Relaxed structures from a DFT study of interstitial H in amorphous In-Ga-Mg oxide (In:Ga:Mg = 1:1:1)

They can include metastable forms and reference structures, such as a clean host or a free molecule. Learned potentials proposed many of the starting structures, and made any amorphous part.

A periodic cell (Ga22In22Mg22O88), relaxed in r2SCAN:
154
Lattice="12.4288 0 0 0 12.4288 0 0 0 12.4288" pbc="T T T"
Ga 4.006 2.803 0.028
O 8.253 11.471 0.229
Ga 1.276 4.663 0.318
In 1.807 0.091 0.395
O 5.348 6.212 0.381
In 6.663 4.496 0.459
O 8.367 5.609 0.472
Mg 6.847 0.692 0.592
O 8.556 1.618 0.552
O 5.706 2.73 0.747
Ga 8.308 9.686 0.67
Ga 9.749 0.187 0.817
O 0.361 2.89 0.77
Ga 11.368 6.962 0.823
O 2.159 6.506 0.854
In 1.836 8.867 0.854
Ga 11.103 3.804 0.992
O 12.204 8.583 1.007
O 3.009 1.726 1.188
O 12.188 5.312 1.258
O 4.896 9.622 1.623
In 5.876 7.763 1.746
O 10.681 11.049 1.744
O 5.569 0.095 1.884
O 1.06 0.176 2.306
O 10.587 1.004 2.411
O 9.907 3.89 2.352
O 10.394 7.036 2.395
O 8.45 9.265 2.421
O 6.907 4.706 2.623
In 8.798 5.715 2.568
Ga 2.634 6.001 2.583
In 1.168 2.276 2.679
In 10.561 9.146 2.715
O 2.197 9.553 2.713
O 2.607 4.203 2.845
Ga 5.251 10.956 2.762
In 4.11 1.145 2.9
Ga 9.515 2.27 3.114
O 4.084 6.971 3.139
O 7.758 1.685 3.289
Ga 6.725 3.17 3.53
O 1.273 6.821 3.493
Ga 11.025 11.916 3.558
O 6.622 7.798 3.702
In 1.616 11.22 3.812
O 3.803 11.649 3.757
O 12.077 10.237 3.928
O 0.054 3.387 4.024
O 5.067 2.617 4.083
Mg 2.468 8.287 4.138
O 2.536 1.758 4.248
O 6.437 10.922 4.165
Mg 7.782 9.398 4.293
In 0.193 5.362 4.391
Mg 7.732 12.415 4.393
O 9.426 11.479 4.453
O 8.736 5.852 4.652
Ga 5.098 7.497 4.674
In 3.297 3.706 4.761
O 9.992 8.755 4.792
O 12.069 0.388 4.863
O 9.954 2.496 4.893
O 4.097 8.961 5.075
O 7.127 3.523 5.389
Ga 9.791 7.075 5.426
Mg 12.142 8.794 5.405
Mg 4.841 10.822 5.403
Mg 11.799 2.264 5.485
O 1.96 5.058 5.745
Mg 7.211 5.402 5.748
O 11.619 6.64 5.696
O 5.407 6.147 5.905
O 1.543 8.336 5.926
O 2.019 11.356 5.934
Ga 8.623 2.604 6.048
Mg 2.733 0.872 6.067
O 7.575 1.005 6.106
O 4.662 0.253 6.337
In 5.679 2.079 6.269
O 7.771 9.687 6.342
In 9.648 10.481 6.372
O 3.724 2.883 6.67
In 0.069 11.922 6.718
Mg 2.928 9.424 6.84
O 11.67 3.773 6.907
Mg 1.913 6.721 6.92
O 11.65 9.961 6.897
O 1.076 1.626 6.976
In 1.319 3.732 7.244
O 9.48 7.133 7.231
O 4.741 10.155 7.329
O 10.08 12.144 7.614
O 7.627 5.061 7.659
Mg 11.218 6.202 7.665
O 9.077 2.657 7.827
Ga 5.112 6.381 7.767
O 3.555 7.383 7.779
Mg 6.71 9.658 8.032
Ga 4.945 11.83 7.987
In 8.206 0.647 8.127
O 6.163 2.316 8.328
Ga 8.098 6.71 8.294
O 6.449 7.58 8.345
O 0.993 5.689 8.371
Ga 10.731 3.285 8.453
O 6.671 11.708 8.606
Mg 12.324 9.478 8.701
Mg 4.226 2.982 8.816
O 5.138 4.813 8.778
O 0.416 11.986 8.78
Ga 6.85 3.946 8.914
O 11.545 7.698 9.043
O 1.959 9.549 8.953
O 3.643 0.048 9.117
Mg 1.041 1.479 9.058
O 2.268 3.289 9.073
O 10.564 4.977 9.198
O 11.573 2.006 9.465
Mg 10.827 12.286 9.592
In 3.471 8.312 9.703
O 8.104 9.613 9.724
Ga 2.081 4.98 9.798
O 8.875 0.562 10.082
Mg 12.006 6.112 10.099
O 8.411 6.89 10.1
O 5.243 9.291 10.103
O 11.182 10.293 10.123
In 1.905 11.329 10.11
In 9.914 8.548 10.22
O 3.241 6.29 10.337
Mg 6.896 8.216 10.465
Mg 7.708 11.431 10.53
O 7.705 3.816 10.585
Ga 4.53 0.417 10.731
O 4.351 2.217 10.746
O 1.312 0.926 10.989
O 0.739 4.901 11.024
In 9.343 5.215 11.039
Mg 8.884 2.196 11.185
Mg 11.998 1.943 11.437
O 6.027 12.069 11.424
O 10.841 6.634 11.552
O 3.453 11.631 11.707
O 10.441 3.397 11.759
O 11.065 0.205 11.891
O 3.413 8.42 11.95
In 5.003 10.112 12.013
Ga 3.641 6.358 12.134
O 1.129 10.586 12.083
In 11.456 10.453 12.233
O 3.096 4.375 12.307
O 9.818 9.066 12.27
O 6.813 8.753 12.425

A periodic cell (Ga22HIn22Mg22O88, charge +1), relaxed in r2SCAN:
155
Lattice="12.4288 0 0 0 12.4288 0 0 0 12.4288" pbc="T T T"
Ga 3.987 2.811 0.031
O 6.768 8.775 0.001
O 8.268 11.498 0.214
Ga 1.253 4.705 0.326
In 1.8 0.105 0.393
O 5.347 6.21 0.416
O 8.518 1.661 0.491
In 6.654 4.482 0.462
O 8.361 5.588 0.474
Mg 6.815 0.745 0.569
Ga 8.258 9.714 0.646
Ga 9.71 0.241 0.739
O 5.682 2.72 0.763
O 0.359 2.925 0.772
Ga 11.347 7.003 0.814
O 2.159 6.504 0.891
O 12.254 8.579 0.94
In 1.868 8.893 0.874
Ga 11.093 3.824 0.991
O 3.009 1.728 1.21
O 12.154 5.347 1.26
O 4.825 9.622 1.65
In 5.864 7.782 1.768
O 10.724 11.018 1.825
O 5.599 0.083 1.882
O 1.015 0.205 2.289
O 10.542 1.049 2.318
O 9.924 3.91 2.381
O 10.321 7.077 2.357
O 8.266 9.33 2.415
In 1.224 2.323 2.647
O 6.892 4.691 2.626
In 8.772 5.706 2.566
Ga 2.613 5.999 2.623
In 10.335 9.141 2.755
O 1.973 9.642 2.795
Ga 5.291 10.95 2.766
In 4.167 1.162 2.894
O 2.623 4.196 2.884
Ga 9.501 2.293 3.107
O 4.033 7.021 3.158
H 0.42 9.557 3.227
O 7.76 1.679 3.284
Ga 10.977 12.018 3.445
Ga 6.728 3.165 3.545
O 1.256 6.818 3.543
O 6.6 7.744 3.734
O 3.848 11.663 3.76
O 12.113 9.774 3.87
In 1.711 11.466 3.892
O 0.079 3.355 4.036
O 5.072 2.618 4.116
O 2.541 1.691 4.249
Mg 2.461 8.322 4.168
O 6.447 10.921 4.184
In 0.188 5.333 4.43
Mg 7.702 9.347 4.357
O 9.496 11.474 4.433
Mg 7.769 12.388 4.391
O 12.176 0.205 4.748
O 8.731 5.784 4.655
Ga 5.066 7.473 4.699
In 3.282 3.665 4.799
O 9.762 8.739 4.795
O 10.003 2.342 4.887
O 4.107 8.973 5.09
O 7.164 3.491 5.396
Ga 9.729 7.049 5.43
Mg 4.87 10.819 5.433
Mg 11.865 2.184 5.476
Mg 12.19 8.617 5.5
O 11.568 6.639 5.689
O 1.953 5.026 5.774
Mg 7.193 5.373 5.759
O 5.381 6.117 5.923
Ga 8.664 2.565 6.033
O 1.591 8.284 5.985
O 2.032 11.373 5.986
Mg 2.763 0.898 6.15
O 7.602 0.973 6.103
In 5.705 2.056 6.284
O 4.684 0.239 6.351
O 7.727 9.767 6.385
In 9.644 10.44 6.365
O 3.706 2.817 6.689
In 0.052 11.874 6.746
O 1.01 1.604 6.939
O 11.644 3.762 6.878
Mg 2.972 9.378 6.886
O 11.652 9.904 6.868
Mg 1.964 6.677 6.964
O 9.446 7.133 7.233
In 1.271 3.726 7.274
O 4.753 10.154 7.358
O 10.156 12.122 7.579
O 7.601 5.059 7.673
Mg 11.177 6.209 7.674
O 9.083 2.634 7.816
Ga 5.119 6.37 7.792
O 3.576 7.386 7.813
Ga 4.96 11.831 8.008
In 8.252 0.606 8.106
Mg 6.693 9.662 8.076
O 6.149 2.308 8.335
Ga 8.084 6.701 8.318
Ga 10.725 3.279 8.443
O 0.997 5.672 8.39
O 6.444 7.58 8.366
O 6.685 11.718 8.633
Mg 12.32 9.457 8.721
Mg 4.21 2.96 8.817
O 5.111 4.799 8.79
O 0.414 11.966 8.799
Ga 6.824 3.939 8.922
O 11.524 7.69 9.035
O 1.957 9.537 8.981
O 3.64 0.064 9.114
Mg 1.027 1.465 9.065
O 2.247 3.267 9.078
O 10.553 4.97 9.193
O 11.571 2.009 9.466
Mg 10.848 12.265 9.621
In 3.466 8.301 9.739
Ga 2.083 4.96 9.823
O 8.104 9.611 9.773
O 8.909 0.548 10.064
Mg 12.003 6.113 10.095
O 8.397 6.89 10.12
O 5.231 9.302 10.113
In 1.913 11.32 10.123
O 11.188 10.267 10.162
In 9.911 8.533 10.273
O 3.229 6.283 10.371
Mg 6.878 8.213 10.478
Mg 7.701 11.447 10.524
O 7.691 3.82 10.581
Ga 4.529 0.428 10.73
O 4.342 2.226 10.755
O 1.307 0.934 10.991
O 0.724 4.901 11.03
In 9.336 5.215 11.041
Mg 8.873 2.219 11.128
Mg 12.001 1.964 11.439
O 6.026 12.082 11.428
O 10.82 6.659 11.538
O 3.456 11.647 11.713
O 10.438 3.401 11.76
O 11.084 0.19 11.901
O 3.425 8.418 11.984
In 4.991 10.125 12.024
O 1.146 10.604 12.107
Ga 3.641 6.345 12.167
O 3.076 4.378 12.322
O 9.809 9.071 12.347
In 11.476 10.432 12.277

A periodic cell (Ga22HIn22Mg22O88, charge +1), relaxed in HSE06:
155
Lattice="12.4288 0 0 0 12.4288 0 0 0 12.4288" pbc="T T T"
Ga 3.979 2.816 0.008
O 6.773 8.787 0.007
O 8.269 11.504 0.219
Ga 1.244 4.719 0.322
In 1.803 0.123 0.386
Mg 6.801 0.757 0.548
O 8.492 1.673 0.457
In 6.623 4.511 0.524
O 8.35 5.553 0.48
O 5.327 6.226 0.453
Ga 9.683 0.268 0.71
O 5.673 2.751 0.729
Ga 8.265 9.722 0.654
O 0.362 2.937 0.777
Ga 11.331 7.009 0.795
O 2.153 6.483 0.911
O 12.268 8.56 0.876
In 1.855 8.909 0.867
Ga 11.092 3.83 0.969
O 3.02 1.734 1.2
O 12.134 5.355 1.233
O 4.845 9.665 1.637
In 5.841 7.819 1.758
O 5.62 0.127 1.9
O 10.772 10.979 1.855
O 1.046 0.231 2.285
O 10.494 1.019 2.309
O 10.292 7.094 2.322
O 9.935 3.896 2.37
O 8.28 9.373 2.424
In 1.238 2.343 2.643
In 8.794 5.685 2.564
Ga 2.611 5.995 2.64
O 6.911 4.681 2.658
In 10.33 9.134 2.782
O 1.971 9.629 2.792
Ga 5.308 10.986 2.759
In 4.163 1.178 2.888
O 2.639 4.197 2.909
Ga 9.51 2.293 3.116
O 4.021 7.031 3.165
H 0.423 9.502 3.248
O 7.774 1.688 3.304
Ga 10.953 12.013 3.444
Ga 6.733 3.158 3.575
O 1.259 6.79 3.577
O 6.584 7.78 3.703
O 3.848 11.678 3.734
O 12.12 9.694 3.89
In 1.719 11.458 3.857
O 0.092 3.356 4.04
O 5.075 2.612 4.122
O 2.546 1.702 4.239
Mg 2.455 8.316 4.173
O 6.438 10.934 4.191
Mg 7.7 9.365 4.355
O 9.487 11.471 4.444
Mg 7.767 12.388 4.401
In 0.209 5.317 4.483
O 8.727 5.801 4.645
O 12.157 0.185 4.744
Ga 5.073 7.482 4.683
In 3.283 3.648 4.81
O 9.746 8.731 4.799
O 10.008 2.344 4.89
O 4.103 8.968 5.091
O 7.165 3.486 5.416
Ga 9.729 7.048 5.437
Mg 4.845 10.828 5.42
Mg 11.873 2.171 5.469
Mg 12.217 8.595 5.531
O 11.565 6.627 5.703
O 1.964 5.001 5.801
Mg 7.199 5.371 5.755
O 5.406 6.15 5.92
O 2.031 11.389 5.934
Ga 8.665 2.551 6.032
O 1.613 8.26 6.007
Mg 2.764 0.896 6.13
O 7.598 0.972 6.111
In 5.704 2.044 6.295
O 4.678 0.236 6.356
O 7.749 9.778 6.38
In 9.661 10.434 6.354
O 3.718 2.812 6.683
In 0.087 11.851 6.727
O 1.023 1.595 6.936
O 11.657 3.733 6.877
Mg 3.045 9.291 6.888
O 11.663 9.901 6.87
Mg 1.979 6.655 6.982
O 9.446 7.14 7.235
In 1.264 3.713 7.289
O 4.776 10.147 7.343
O 10.142 12.094 7.585
O 7.603 5.079 7.664
Mg 11.17 6.238 7.694
O 9.091 2.616 7.808
Ga 5.14 6.388 7.787
O 3.584 7.388 7.831
Ga 4.959 11.818 8.002
In 8.27 0.584 8.098
Mg 6.72 9.672 8.056
O 6.133 2.328 8.326
Ga 8.086 6.712 8.319
Ga 10.723 3.279 8.437
O 0.996 5.671 8.391
O 6.455 7.598 8.36
O 6.685 11.726 8.627
Mg 12.32 9.46 8.734
Mg 4.214 2.986 8.81
O 5.122 4.818 8.777
O 0.421 11.951 8.781
Ga 6.829 3.948 8.9
O 1.95 9.521 9.034
O 3.642 0.015 9.122
Mg 1.015 1.449 9.057
O 2.252 3.283 9.076
O 11.514 7.7 9.053
O 10.55 4.97 9.181
O 11.574 2.009 9.457
Mg 10.843 12.247 9.605
Ga 2.072 4.973 9.823
In 3.451 8.289 9.768
O 8.107 9.623 9.772
O 8.907 0.546 10.055
Mg 11.975 6.111 10.104
O 8.394 6.905 10.117
O 5.209 9.28 10.136
In 1.901 11.317 10.133
O 11.193 10.27 10.173
In 9.907 8.547 10.28
O 3.229 6.282 10.386
O 7.721 3.823 10.528
Mg 6.882 8.236 10.475
Mg 7.697 11.453 10.523
Ga 4.519 0.416 10.723
O 4.323 2.21 10.741
O 1.293 0.922 10.985
O 0.721 4.926 11.03
In 9.309 5.213 11.033
Mg 8.86 2.229 11.101
Mg 11.985 1.952 11.427
O 6.014 12.073 11.428
O 10.782 6.65 11.531
O 10.435 3.397 11.749
O 3.449 11.647 11.718
O 11.074 0.186 11.91
O 3.41 8.41 12.011
In 4.986 10.131 12.018
O 1.139 10.629 12.123
Ga 3.627 6.343 12.184
O 3.066 4.379 12.32
O 9.808 9.091 12.337
In 11.474 10.44 12.287

A periodic cell (Ga22In22Mg22O88), relaxed in HSE06:
154
Lattice="12.4288 0 0 0 12.4288 0 0 0 12.4288" pbc="T T T"
Ga 3.997 2.809 0.006
O 6.81 8.754 0.004
O 8.251 11.461 0.229
Ga 1.262 4.676 0.308
In 1.806 0.1 0.394
O 5.32 6.225 0.415
In 6.63 4.529 0.52
O 8.354 5.576 0.476
Mg 6.866 0.658 0.575
O 8.557 1.603 0.558
O 5.692 2.768 0.719
Ga 8.309 9.681 0.676
Ga 9.748 0.174 0.821
O 0.363 2.903 0.774
Ga 11.344 6.97 0.803
O 2.15 6.489 0.871
In 1.818 8.871 0.851
Ga 11.102 3.81 0.974
O 12.202 8.575 0.983
O 3.019 1.727 1.178
O 12.165 5.323 1.228
O 4.906 9.663 1.608
In 5.836 7.795 1.737
O 10.689 11.039 1.738
O 5.595 0.131 1.894
O 1.087 0.198 2.307
O 9.914 3.879 2.339
O 10.57 0.98 2.427
O 10.356 7.061 2.355
O 8.463 9.307 2.434
In 8.817 5.696 2.565
Ga 2.63 5.993 2.594
In 1.19 2.296 2.673
O 6.924 4.699 2.656
In 10.559 9.154 2.718
O 2.187 9.53 2.709
Ga 5.272 10.989 2.751
In 4.117 1.162 2.886
O 2.627 4.201 2.871
Ga 9.516 2.266 3.109
O 4.071 6.975 3.144
O 7.767 1.69 3.311
O 1.275 6.791 3.522
Ga 6.732 3.165 3.559
Ga 11.023 11.915 3.577
O 6.596 7.841 3.669
O 3.807 11.665 3.723
In 1.634 11.213 3.778
O 12.092 10.263 3.916
O 0.069 3.385 4.02
O 5.072 2.61 4.087
Mg 2.457 8.275 4.14
O 2.547 1.762 4.238
O 6.426 10.94 4.175
Mg 7.763 9.419 4.285
In 0.22 5.341 4.445
Mg 7.736 12.417 4.407
O 9.423 11.472 4.463
O 8.725 5.895 4.637
Ga 5.099 7.506 4.66
In 3.304 3.689 4.771
O 10.076 8.744 4.793
O 12.03 0.391 4.907
O 9.943 2.53 4.884
O 4.084 8.956 5.072
O 7.125 3.523 5.408
Ga 9.809 7.078 5.43
Mg 12.153 8.821 5.406
Mg 4.803 10.835 5.385
Mg 11.779 2.267 5.464
Mg 7.219 5.406 5.742
O 11.618 6.597 5.72
O 1.972 5.029 5.773
O 5.429 6.177 5.9
O 1.542 8.322 5.934
O 2.037 11.362 5.882
Mg 2.749 0.869 6.047
Ga 8.621 2.596 6.049
O 7.572 1.008 6.114
O 4.66 0.251 6.346
In 5.681 2.07 6.281
O 7.812 9.667 6.32
In 9.668 10.489 6.366
O 3.749 2.889 6.664
In 0.134 11.915 6.711
Mg 2.986 9.345 6.833
O 11.695 3.709 6.91
Mg 1.906 6.707 6.928
O 11.669 9.987 6.896
O 1.135 1.599 7.004
O 9.481 7.147 7.228
In 1.322 3.705 7.256
O 4.763 10.143 7.304
O 7.636 5.078 7.648
O 10.03 12.108 7.648
Mg 11.211 6.242 7.687
O 9.085 2.645 7.818
Ga 5.124 6.399 7.758
O 3.552 7.386 7.784
Mg 6.743 9.661 7.995
Ga 4.944 11.807 7.982
In 8.203 0.645 8.137
O 6.16 2.333 8.323
Ga 8.1 6.722 8.289
O 6.458 7.595 8.331
O 0.985 5.689 8.367
Ga 10.733 3.278 8.452
O 6.671 11.703 8.592
Mg 12.32 9.492 8.709
Mg 4.237 3.01 8.813
O 5.156 4.833 8.765
O 0.419 11.966 8.777
Ga 6.864 3.956 8.896
O 1.95 9.535 8.998
Mg 1.035 1.46 9.063
O 2.281 3.311 9.073
O 11.535 7.713 9.06
O 3.649 12.417 9.132
O 10.563 4.975 9.182
O 11.575 1.999 9.464
Mg 10.809 12.272 9.584
In 3.451 8.297 9.722
O 8.102 9.615 9.72
Ga 2.068 4.997 9.79
O 8.855 0.567 10.091
Mg 11.98 6.112 10.102
O 8.406 6.899 10.092
O 5.216 9.26 10.126
O 11.176 10.292 10.132
In 1.897 11.32 10.123
In 9.904 8.556 10.225
O 3.242 6.287 10.344
O 7.736 3.811 10.541
Mg 6.895 8.231 10.459
Mg 7.705 11.426 10.527
Ga 4.521 0.403 10.73
O 4.334 2.198 10.735
O 1.301 0.912 10.992
O 0.737 4.931 11.019
In 9.318 5.21 11.029
Mg 8.872 2.198 11.194
Mg 11.98 1.925 11.432
O 6.016 12.048 11.421
O 10.805 6.625 11.542
O 3.444 11.63 11.719
O 10.436 3.392 11.752
O 11.056 0.197 11.897
O 3.388 8.409 11.969
In 4.991 10.111 12.004
Ga 3.622 6.355 12.144
O 1.12 10.599 12.099
In 11.452 10.456 12.232
O 3.081 4.376 12.307
O 9.814 9.073 12.262

A periodic cell (Ga22HIn22Mg22O88, charge -1), relaxed in r2SCAN:
155
Lattice="12.4288 0 0 0 12.4288 0 0 0 12.4288" pbc="T T T"
O 6.827 8.79 0.015
O 8.31 11.428 0.314
In 1.862 0.073 0.372
O 8.426 1.708 0.377
In 6.665 4.577 0.423
O 8.386 5.662 0.415
O 5.251 6.182 0.364
Mg 6.691 0.931 0.522
Ga 1.3 4.599 0.455
Ga 9.605 0.328 0.632
O 5.69 2.813 0.635
O 2.052 6.416 0.66
O 0.202 2.774 0.751
Ga 11.482 6.957 0.794
Ga 8.345 9.623 0.801
Ga 11.038 3.787 0.935
O 3.096 1.716 1.03
O 12.373 8.55 0.993
In 2.032 8.854 0.951
O 12.094 5.265 1.224
O 4.902 9.929 1.472
In 5.457 7.907 1.606
O 5.676 0.332 2.008
H 2.184 10.337 2.014
O 11.106 10.923 2.025
O 2.2 4.251 2.182
O 1.125 0.33 2.278
O 10.393 0.997 2.259
O 9.858 3.922 2.336
O 10.456 7.04 2.353
O 3.383 7.84 2.386
In 8.796 5.816 2.499
Ga 2.608 6.091 2.515
In 1.153 2.411 2.616
O 6.961 4.728 2.567
O 8.57 9.243 2.559
Ga 5.27 11.143 2.699
In 10.785 9.053 2.801
In 4.063 1.302 2.854
Ga 9.502 2.327 3.116
O 7.771 1.724 3.277
Ga 6.77 3.229 3.515
O 1.168 6.74 3.476
O 6.249 7.807 3.524
Ga 10.859 12.077 3.462
O 3.718 11.727 3.613
In 1.537 11.331 3.745
O 3.953 5.739 3.849
O 0.493 9.536 3.934
O 12.386 3.328 4.022
O 5.122 2.688 4.078
O 2.587 2.05 4.2
Mg 2.103 8.309 4.216
Mg 7.498 9.281 4.234
O 6.331 10.917 4.17
Mg 7.671 12.405 4.345
In 0.159 5.288 4.419
O 9.415 11.552 4.458
O 8.643 6.122 4.573
Ga 4.838 7.267 4.591
O 12.143 0.167 4.721
In 3.457 3.963 4.791
O 10.013 2.3 4.886
O 10.306 8.811 4.855
O 3.885 8.814 4.989
Mg 4.568 10.802 5.277
O 7.253 3.563 5.36
Ga 9.818 7.156 5.438
Mg 11.873 2.145 5.487
Mg 12.22 8.651 5.581
O 11.573 6.534 5.735
O 1.878 4.99 5.804
Mg 7.279 5.444 5.756
O 2.15 11.461 5.823
Mg 2.792 1.018 5.983
Ga 8.674 2.54 6.029
O 5.548 6.247 5.991
O 7.572 0.988 6.064
O 4.671 0.27 6.228
In 5.719 2.088 6.201
O 1.529 8.152 6.186
O 7.831 9.561 6.242
In 9.675 10.463 6.309
O 3.791 2.914 6.644
In 0.256 11.836 6.687
O 1.052 1.578 6.88
O 11.636 3.663 6.881
Mg 3.062 9.143 6.886
O 11.708 9.991 6.914
Mg 1.962 6.562 7.107
O 9.516 7.202 7.243
O 4.779 10.109 7.171
In 1.259 3.697 7.297
O 10.009 12.084 7.607
O 7.7 5.101 7.659
Mg 11.217 6.211 7.701
O 9.069 2.625 7.82
Ga 5.201 6.406 7.806
O 3.631 7.368 7.817
Ga 4.942 11.786 7.84
Mg 6.736 9.64 7.949
In 8.172 0.613 8.111
O 6.224 2.326 8.255
Ga 8.156 6.747 8.315
Ga 10.724 3.255 8.446
O 6.514 7.61 8.409
O 0.992 5.533 8.486
O 6.647 11.666 8.532
Mg 4.266 2.988 8.716
Mg 12.382 9.433 8.713
O 5.18 4.82 8.777
O 0.438 11.972 8.75
Ga 6.885 3.961 8.864
O 2.012 9.539 8.947
O 3.666 0.001 9
Mg 1.048 1.442 9.049
O 2.292 3.155 9.049
O 11.616 7.662 9.051
O 10.573 4.957 9.177
O 11.57 1.962 9.442
Mg 10.838 12.234 9.534
In 3.488 8.304 9.748
O 8.193 9.642 9.758
Ga 2.118 4.73 10.035
O 5.287 9.326 10.018
O 8.889 0.553 10.063
Mg 12.115 6.035 10.105
O 8.474 6.931 10.115
In 1.918 11.315 10.093
O 11.257 10.27 10.161
O 3.099 6.303 10.269
In 10.006 8.537 10.304
O 7.707 3.878 10.529
Mg 6.957 8.267 10.461
Ga 4.589 0.4 10.573
O 4.472 2.193 10.596
Mg 7.794 11.418 10.59
O 1.311 0.916 10.97
Mg 8.824 2.269 11.035
In 9.392 5.243 11.018
O 0.645 4.671 11.11
Mg 12.004 1.948 11.419
O 6.092 12.142 11.388
O 10.902 6.687 11.511
O 3.508 11.669 11.596
O 10.371 3.391 11.699
O 11.049 0.166 11.916
O 3.088 4.309 11.883
O 3.541 8.406 11.933
In 5.076 10.202 11.883
Ga 3.574 6.314 12.041
O 1.182 10.605 12.021
Ga 4.025 2.802 12.273
In 11.541 10.464 12.313
O 9.896 9.108 12.376

A periodic cell (Ga22HIn22Mg22O88, charge -1), relaxed in HSE06:
155
Lattice="12.4288 0 0 0 12.4288 0 0 0 12.4288" pbc="T T T"
O 8.277 11.438 0.294
In 1.863 0.068 0.38
O 8.404 1.709 0.369
O 8.364 5.609 0.425
O 5.217 6.189 0.414
Mg 6.667 0.938 0.488
Ga 1.286 4.612 0.458
In 6.619 4.6 0.486
Ga 9.571 0.33 0.619
O 5.675 2.833 0.597
O 2.048 6.412 0.681
O 0.191 2.779 0.753
Ga 11.474 6.965 0.773
Ga 8.273 9.639 0.754
Ga 11.035 3.791 0.915
O 12.38 8.54 0.92
O 3.109 1.708 1.019
In 2.008 8.871 0.971
O 12.068 5.277 1.211
O 4.969 9.952 1.473
In 5.422 7.926 1.616
H 2.263 10.408 1.898
O 5.68 0.369 2.003
O 11.148 10.873 2.066
O 2.184 4.251 2.164
O 1.142 0.356 2.288
O 10.373 0.945 2.259
O 9.875 3.885 2.336
O 10.382 7.065 2.282
O 3.363 7.846 2.399
In 8.813 5.751 2.5
Ga 2.593 6.087 2.525
O 8.451 9.311 2.536
In 1.156 2.431 2.618
O 6.973 4.699 2.603
In 10.565 9.059 2.741
Ga 5.29 11.183 2.693
In 4.07 1.33 2.846
Ga 9.526 2.293 3.122
O 7.796 1.707 3.305
Ga 6.793 3.2 3.549
O 1.175 6.721 3.516
O 6.237 7.788 3.511
Ga 10.893 12.056 3.471
O 3.735 11.754 3.597
In 1.586 11.366 3.745
O 3.94 5.723 3.857
O 0.664 9.569 3.942
O 12.414 3.333 4.045
O 5.141 2.678 4.098
O 2.61 2.081 4.194
Mg 2.159 8.296 4.215
Mg 7.425 9.285 4.239
O 6.321 10.945 4.179
Mg 7.7 12.388 4.366
In 0.203 5.275 4.488
O 9.443 11.534 4.46
O 8.67 6.131 4.56
Ga 4.853 7.236 4.592
O 12.158 0.158 4.742
In 3.484 3.962 4.825
O 10.365 8.795 4.811
O 10.039 2.278 4.887
O 3.925 8.789 4.998
Mg 4.546 10.835 5.277
O 7.285 3.554 5.374
Ga 9.85 7.158 5.43
Mg 11.898 2.134 5.495
Mg 12.282 8.689 5.52
Mg 7.309 5.441 5.747
O 1.906 4.971 5.85
O 11.582 6.514 5.757
O 2.205 11.512 5.817
Mg 2.82 1.054 5.993
Ga 8.699 2.517 6.027
O 5.569 6.227 5.988
O 7.587 0.981 6.072
O 4.686 0.28 6.248
In 5.742 2.077 6.215
O 1.553 8.138 6.197
O 7.859 9.558 6.21
In 9.7 10.455 6.295
O 3.829 2.914 6.649
In 0.332 11.821 6.682
O 1.079 1.583 6.893
O 11.646 3.632 6.892
Mg 3.12 9.085 6.868
O 11.735 10.003 6.881
Mg 1.963 6.559 7.134
O 9.515 7.229 7.224
O 4.794 10.108 7.153
In 1.244 3.7 7.33
O 7.719 5.119 7.647
O 9.954 12.028 7.638
Mg 11.205 6.254 7.719
O 9.085 2.606 7.813
Ga 5.221 6.41 7.801
O 3.643 7.354 7.834
Ga 4.934 11.773 7.846
Mg 6.75 9.647 7.9
In 8.167 0.605 8.117
O 6.235 2.336 8.25
Ga 8.166 6.762 8.304
O 6.529 7.629 8.378
Ga 10.722 3.257 8.454
O 0.986 5.541 8.504
O 6.644 11.657 8.522
Mg 4.278 3.011 8.718
Mg 12.36 9.434 8.711
O 0.427 11.969 8.742
Ga 6.907 3.966 8.84
O 5.208 4.83 8.77
O 1.984 9.528 8.987
O 3.654 12.389 9.005
Mg 1.038 1.439 9.06
O 2.298 3.177 9.055
O 11.59 7.676 9.072
O 10.564 4.964 9.168
O 11.568 1.966 9.45
Mg 10.813 12.208 9.522
In 3.456 8.298 9.763
O 8.191 9.645 9.777
Ga 2.107 4.746 10.049
O 5.248 9.304 10.027
O 8.87 0.557 10.067
Mg 12.082 6.037 10.111
O 8.46 6.938 10.106
In 1.887 11.31 10.103
O 11.236 10.262 10.17
O 3.109 6.306 10.284
In 9.988 8.541 10.332
Mg 6.937 8.281 10.431
O 7.74 3.872 10.482
Ga 4.556 0.385 10.572
O 4.449 2.175 10.584
Mg 7.765 11.424 10.573
O 1.301 0.91 10.977
Mg 8.814 2.273 11.032
In 9.358 5.239 11.01
O 0.639 4.709 11.12
Mg 11.988 1.917 11.428
O 6.06 12.128 11.377
O 10.853 6.688 11.505
O 3.485 11.656 11.598
O 10.359 3.393 11.693
O 11.025 0.149 11.933
O 3.074 4.313 11.878
In 5.043 10.19 11.876
O 3.514 8.409 11.956
O 1.147 10.64 12.013
Ga 3.557 6.326 12.058
Ga 4.006 2.804 12.25
In 11.532 10.461 12.319
O 6.793 8.77 12.415
O 9.87 9.131 12.412
